crystal	case	theory	remark	result
amorphous InZnO_x (In/Zn = 1/1)	H that isn't a hydroxyl's at an O vacancy holding one H (charge 0; with one electron trapped on metals)	r2SCAN meta-GGA	not checked against measurements; a learned potential made the glass; such forms are almost never the stable ones; some sites may ionize in a larger cell; some sites have a separate and much higher structure than the next lower charge's	¹H hyperfine Fermi contact term (6-site average) 72 MHz; minimum isotropic ¹H hyperfine coupling constant over 6 sites 23 MHz; maximum isotropic ¹H hyperfine coupling constant over 6 sites 244 MHz; 1σ scatter of the ¹H Fermi contact coupling over 6 sites 85 MHz
zinc-blende AlSb	Si_i, q = +2, defect density 1×10²⁰ cm⁻³, RTA at 300 K, without phonon-carrier scattering	r2SCAN + T-matrix and Boltzmann transport	this method missed its lab check on dopants that give free carriers; the defect's scattering is probably a little low	frequency below which phonons carry 50% of the heat 1.1 THz; MFP below which phonons contribute 50% of the lattice thermal conductivity 720 nm
an N vacancy with added H near the interface of SiO2 on the polar faces of GaN	3.9 Å into the GaN from interface 1, the Ga face, (0001), of GaN against SiO2	HSE06 hybrid DFT	one site in one model; a metastable level; the passivant doesn't stay bonded at the defect; this method missed its lab check	E(+2/+1) − E_V, with E_V of GaN 2.36 eV
a-InGaZnO (In:Ga:Zn = 1:2:1)	O atom (bonded to 2 In and 1 Ga; 3.02 Å from the defect) at interstitial H (charge -1; as H on metal; nearest metals Ga at 1.7 Å, In at 2.1 Å, Zn at 3.5 Å, Ga at 3.6 Å and Ga at 3.8 Å)	r2SCAN meta-GGA	such values missed their lab check; a learned potential made the glass; usually not the lowest form at this charge; includes a lasting rearrangement of the glass	¹⁷O quadrupolar coupling constant C_Q 5.03 MHz; asymmetry parameter of the nuclear quadrupole interaction 0.39
single silicon vacancy near the boundary between SiO2 and (001) Si0.5Ge0.5 epitaxially strained to Si	distance 4.9 Å into Si0.5Ge0.5 from interface 1, 2 Ge + 2 Si coordinated site, E_F at VBM of Si0.5Ge0.5, elemental Si reference	r2SCAN meta-GGA	one site in one model; a nearby site is lower; a lower state of another sort isn't counted; a broken-symmetry spin state; not checked against measurements	formation energy (q = 0) 3.19 eV
bare wurtzite ZnO(10-10)	ordered monolayer of the thiol C12H23F3S (R-SH → RS* + H*, R = 12,12,12-trifluorododecyl, H* on a surface anion), 2.98 molecules per nm², 1 per cell	BEEF-vdW on rev-vdW-DF2 geometries	not checked against measurements	average reaction energy per adsorbate (uncoated surface and gas as reference, negative = favourable) -2.53 eV
F dopant at the O site of amorphous In-Ga-O with cation ratio In:Ga = 3:1	site mean	HSE06 hybrid DFT	a learned potential made the glass; not checked against measurements; the sites that gave a value needn't be typical; some of the neutral vacancies are shallow in r2SCAN, and may ionise in a larger cell	Fermi level, counted upwards from the conduction band minimum, at which the ion takes two electrons and parts into a neutral O vacancy and a distant ion (charge +1) 0.96 eV
a-InGaZnO (In:Ga:Zn = 2:1:1)	In atom (neighbours O at 2.06, 2.15, 2.21 and 2.27 Å; H at 2.25 Å; nearest metal In at 3.03 Å; 2.02 Å from the defect) with the most spin in its sphere at an O vacancy holding one H (charge 0; as H on metal; the missing O was bonded to 3 In and 1 Zn; nearest metals In at 2.0 Å, In at 2.1 Å, In at 2.4 Å, Zn at 2.5 Å and Zn at 3.5 Å)	LAK on r2SCAN geometries	a learned potential made the glass; it may ionize in a larger cell; this form is never the stable one in HSE06	s contribution to the local spin moment in the PAW sphere 0.080 electrons; on-site p spin magnetisation within the PAW radius 0.063 electrons; d component of the site-projected spin magnetisation (PAW sphere) 0.006 electrons